DFT results

formula  symmetry  theory  per-atom electron population of the occupied Ag(4d) states  occupied Ag 4d band centre relative to E$_{F}$ [eV]  per-atom electron population of the occupied Au(5d) states  occupied Au 5d band centre relative to E$_{F}$ [eV]  per-atom electron population of the occupied In(5s) states  occupied In 5s band centre relative to E$_{F}$ [eV]
Ag$_{5}$Au$_{6}$In  Immm  DFT-r2SCAN  9.9  -4.70  9.8  -4.48  1.4  -6.16